According to PBEsol on HSE06 geometries, a Fe<sub>Al</sub> center in aluminum nitride (charge -1, spin 2, about Cs symmetry, nucleus: Al with 4 N at 1.84 to 1.91 Å, 3.1 Å from the atom with the most spin, mean of 2 alike) (remark: not a gapped ground state in this method; the isotropic part lacks core polarization) has an isotropic ²⁷Al hyperfine coupling a of 3.74 MHz and an axial ²⁷Al hyperfine coupling b (A∥ = a + 2b) of 0.64 MHz.